Simulation summary

According to DFT (PBEsol), Fr2AsCl5 (space group No. 107) has a hole effective mass mh* harmonically averaged over directions of 2.655 m₀, a VRH shear modulus G of 5.26 GPa, a VRH-averaged elastic modulus E of 13.46 GPa, a C11 of 15.39 GPa and a C12 of 6.19 GPa.